DFT results

When NiIrCoRuSi₈ (Pmm2) is calculated with DFT-r2SCAN, the D(E) averaged from about 0.4 eV below to about 0.4 eV above EF is 0.325 states/eV per atom.
We ran DFT-PBEsol on the (001) surface of rock-salt PbSe (Fm-3m) (6.1 Å film) and found that its ionisation energy is 4.38 eV.
We ran DFT-PBE on a Pb_In center (site 1 of 2) in scandium indium nitride Sc₄In₃N₇ (C2/m) (8.33% Pb-doped) (remark: doubtful) and found that its total spin moment ms of the cell is 0.443 μ_B and its highest spin magnetic moment among all atomic sites is 0.064 μ_B.
When Hf substituting for Y in LaYAl2O6 (R32) (1 in 4) is calculated with DFT-PBEsol (remark: doubtful: the moment doesn't fit the electron count, so bands are partly filled on this k-mesh), the total spin moment ms of the cell is 0.853 μ_B and the highest spin magnetic moment among all atomic sites is 0.377 μ_B.